{"formula": "a free-standing (11-20) film of 8 cation layers cut from hexagonal (P-3m1) La2O3", "case": "indexed on a 3.9 × 3.9 × 6.1 Å cell, bare", "xc": "HSE06 on r2SCAN+rVV10 geometries", "remark": "not checked against measurements; the k-mesh can miss a band edge", "electron affinity (from the bulk band edge, mean of both faces) [eV]": -0.41}
{"formula": "adsorbate-free Cu(110)", "case": "etch step HF(g) → F (on 2 Cu) + H (on 3 Cu) (HF breaking its H-F bond), in-plane supercell area: 1.08 nm2", "xc": "transition-state theory on rev-vdW-DF2//r2SCAN+rVV10", "remark": "not checked against measurements", "log10 of the rate of crossing the barrier in s⁻¹ (from the gas at 1 Torr, per free site, 25 °C)": 1.9, "log10 of the rate of crossing the barrier in s⁻¹ (from the gas at 1 Torr, per free site, 250 °C)": 2.5, "log10 of the rate of crossing the barrier in s⁻¹ (from the gas at 1 Torr, per free site, 600 °C)": 3.0, "log10 of the rate constant of crossing the barrier in s⁻¹ (from the adsorbed state, 25 °C)": 7.4, "log10 of the rate constant of crossing the barrier in s⁻¹ (from the adsorbed state, 250 °C)": 9.3}
{"formula": "Si(100) (2×1) surface with two H per dimer, one on each dimer atom", "case": "reaction Si-H* + Hf(OMe)4 → Si-Hf(OMe)3* + MeOH (ligand exchange on a hydrogen-ended surface), 1.18 nm² simulation cell", "xc": "transition-state theory on HSE06-D3(BJ)//r2SCAN+rVV10", "remark": "not checked against measurements; the products lie above the transition state", "log10 of the rate constant of crossing the barrier in s⁻¹ (from the adsorbed state, 100 °C)": -1.7, "log10 of the rate constant of crossing the barrier in s⁻¹ (from the adsorbed state, 200 °C)": 1.4, "log10 of the rate constant of crossing the barrier in s⁻¹ (from the adsorbed state, 300 °C)": 3.4, "log10 of the rate constant of crossing the barrier in s⁻¹ (from the adsorbed state, 400 °C)": 4.8}
{"formula": "Ge dangling bond (backed by three O) with added H near the interface of nitrided GeO2 on Ge(001)", "case": "depth in a-GeO2 = 5.1 Å, relative to interface 1", "xc": "DFT-HSE06", "remark": "one site in one model; the defect moves or rebonds away from this site; a lower structure may be missing; not checked against measurements", "binding energy (positive if bound) relative to a free H atom (Fermi level at the VBM of Ge) [eV]": 3.20, "binding energy (positive if bound) relative to a free H atom (Fermi level at mid-gap of Ge) [eV]": 3.53}